Task: estimate the hybrid DFT (HSE06) result for a Si DB (Si_3 back-bonded) near SiO₂/Si₀.₇₅Ge₀.₂₅(001), with Si₀.₇₅Ge₀.₂₅ strained to Si (0.8 Å into the Si0.75Ge0.25 from interface 2) (remark: one site in one model; one charge is only metastable; this method failed its lab check on Si and SiC).
Answer: defect transition level (+1/0) above EV of Si₀.₇₅Ge₀.₂₅ -0.31 eV, distance below the Si₀.₇₅Ge₀.₂₅ CBM of the Fermi level at which charge states +1 and 0 have equal formation energy 1.22 eV, E(+1/0) − EV, with EV of amorphous SiO₂ 4.08 eV and conduction band minimum of amorphous SiO₂ minus the (+1/0) charge transition level 3.39 eV

Task: estimate the TASK result for B on Si's site with added H near the interface of HfO2/SiO2 on Si0.75Ge0.25(001) strained to Si (3.1 Å into the Si0.75Ge0.25 from interface 1, the upper (001) face of Si0.75Ge0.25 against SiO2) (remark: one site in one model; the same calculation in HSE06 missed its lab check).
Answer: defect transition level (0/-1) above EV of Si₀.₇₅Ge₀.₂₅ 0.84 eV

Q: What does hybrid DFT (HSE06) give for a Ge vacancy near the interface of coherently strained Si₀.₇₅Ge₀.₂₅ on a Si(001) substrate (3.4 Å into the Si0.75Ge0.25 from interface 1, at a site bonded to 2 Ge + 2 Si) (remark: one site in one model; one charge is only metastable; this method missed its lab check)?
A: The defect transition level (+2/+1) above EV of Si₀.₇₅Ge₀.₂₅ is -0.14 eV, the distance below the Si₀.₇₅Ge₀.₂₅ CBM of the Fermi level at which charge states +2 and +1 have equal formation energy is 1.05 eV, the Et − Ev (+2/+1), Si is 0.12 eV and the Ec − E(+2/+1), Si is 1.00 eV.